Simulation summary

At the HSE06-D3//r2SCAN+rVV10 level, benzene adsorbed on α-quartz SiO2(0001) with 9.7 geminal silanols per nm² (coverage 0.70 per nm², intact) (remark: the same calculation in r2SCAN+rVV10 missed its lab check) shows an electronic adsorption energy ΔE_ads, exothermic negative of -0.37 eV.